DFT results

formula; symmetry; functional; reflectance at 450 nm [%]; reflectance at 550 nm [%]; reflectance at 633 nm [%]; reflectance at 650 nm [%]
Zr5Si2Te2; Cmce; r2SCAN meta-GGA; 43; 45; 51; 51
La2MgPt2; P4/mbm; r2SCAN meta-GGA; 44; 40; 57; 58
Ca₄RhAu₂; R3̄m; r2SCAN meta-GGA; 67; 66; 62; 61
Hf₃NiRhPdAl₃; P6̄; r2SCAN meta-GGA; 53; 55; 54; 55